Computed values

Q: What does PBE give for a free-standing 2D crystal of HfSeTe?
A: The vacuum work function is 4.75 eV.

Q: What does LDA give for NbTaV2Se8 [C2/m]?
A: The enthalpy of formation is -0.66 eV atom⁻¹.

Q: What does r2SCAN give for Sn4Ni3Au [C2/m] (remark: doubtful: it includes the strain energy of another functional's geometry)?
A: The enthalpy of formation is -0.18 eV atom⁻¹.

Task: estimate the PBEsol result for NiAs2O6 [P-31m].
Answer: Voigt–Reuss–Hill shear modulus 90.60 GPa, aggregate Young's modulus Y (VRH) 231.1 GPa, C11 380.1 GPa, C12 159.8 GPa, C13 80.88 GPa and C33 224.7 GPa